Computed values

| Compound | Symmetry | System | Method | Remark | Result | observed |
|---|---|---|---|---|---|---|
| Nb₆CN₂(101̄0) surface | #162 | 13.8 Å film | r2SCAN | - | density of states within about 0.2 eV of the Fermi energy 0.573 states/eV per atom | - |
| La₈Bi₄SbTe₃ | #166 | neutral missing Bi atom (site 2 of 2), 32-atom cell | r2SCAN | - | density of states within about 0.4 eV of the Fermi energy 0.518 states/eV per atom | - |
| Sr2Mg2GaSn | P21/m | - | HSE06 | - | density of states within about 0.4 eV of the Fermi energy 0.364 states/eV per atom | - |
| Ca₂PdAu intermetallic | - | (110) surface slab, about 10 Å thick, with Mg for the outermost Ca | HSE12 | doubtful | E_vac − EF 3.6 eV | - |
| ScTeS₂ | #11 | - | r2SCAN+rVV10 | doubtful: it includes the strain energy of another functional's geometry | mixing enthalpy with respect to Cmcm ScTe₃ and Cmcm ScS₃ -85.06 meV per atom | - |
| Ti₂Ni₂AlBi intermetallic | #122 | - | SOGGA | - | effective mass of electrons 0.69 m_0 | - |
| MgHfSn₂ intermetallic | #166 | - | HSE06 | - | density of states within about 0.2 eV of the Fermi energy 0.323 states/eV per atom; Fermi-surface average of vF 9.351 10⁵ m/s | - |
| paramontroseite VO2 | Pnma | (100) surface, 4.6 Å film | HSE06 | doubtful | calculated VBM–CBM gap 1.2 eV | bulk VO2 (monoclinic): band gap = 0.6 eV (semiconducting phase, approximate value) |
| Cd₆SSe₅(101̄0) surface | #157 | 19.2 Å film | HSE12s | - | calculated VBM–CBM gap 2.1 eV | - |
| Hf₅S₅Se₃Te₂ | #8 | isolated sheet, 1 layer | HSE06+D3 | - | mean nearest-neighbour (NN) spacing 2.600 Å; z_max − z_min of the atomic positions 3.425 Å; lattice constant a 3.730 Å; cell parameter along the b axis 32.19 Å | - |
| LaMnFeSi2 | I-4m2 | - | HSEsol | - | net magnetization 1.4 μB per atom | - |
| In3Ga2AlN3As3 | Cm | - | PET-OMAD-S (machine-learned potential) | - | V/N 19 Å³ per atom | - |
| orthorhombic CuGeO₃ | - | - | SOGGA | doubtful: it includes the strain energy of another functional's geometry | E_f -1.2 eV atom⁻¹ | - |
| TaW2Mo | Fm-3m | (110) surface, 6.7 Å film | r2SCAN | - | density of states within about 0.2 eV of the Fermi energy 0.973 states/eV per atom | - |
| BaPt₄In₆ intermetallic | #121 | (100) face, 10.6 Å film | r2SCAN | - | E_vac − EF 4.2 eV | - |
| Ti₅Al₂C₂N | #166 | Nb on the Ti site (next to 3 C), 1 in 20 | vdW-DF-cx | doubtful: it includes the strain energy of another functional's geometry | energy of substitution 0.4 eV | - |